{"formula": "a free-standing (011) film of 8 cation layers cut from polar orthorhombic (Pca21) HfO2", "case": "polar axis c, with 2 × (O replaced by 2 F) on each face per 37 Å² cell", "xc": "one-shot HSE06 on r2SCAN+rVV10 orbitals and geometries", "remark": "not checked against measurements; includes the effect of the field from its faces' net charge; the bare film is only metastable", "total-energy change per oxygen atom of the bare film replaced by 2 F, with uptake of HF and release of H2O (exothermic if negative) [eV]": -2.320}
{"formula": "unsupported (001) nanosheet comprising 6 cationic layers of orthorhombic Pca21-Hf0.5Zr0.5O2", "case": "polar axis c, Hf and Zr in alternate planes, with 1 × (O added as a peroxide) on each face per 26 Å² cell, faces named by its polarization as cut", "xc": "r2SCAN+rVV10", "remark": "not checked against measurements; the film left that phase as it relaxed, and what it became depends on the search; rough, as the bare film leaves this phase", "surface peroxide formation energy E_f per extra O atom (bare slab reference, O2 reservoir, negative if favorable) [eV]": 0.026}
{"formula": "unsupported (011) nanosheet comprising 8 cationic layers of orthorhombic Pca21-ZrO2", "case": "c as the polar axis, uptake of 3 HF per surface in a 38 Å² cell", "xc": "r2SCAN on r2SCAN+rVV10 geometries", "remark": "not checked against measurements; includes the effect of the field from its faces' net charge; the bare film is only metastable", "energy of adsorption on the initially bare film, per HF (negative when energetically favoured) [eV]": -1.961}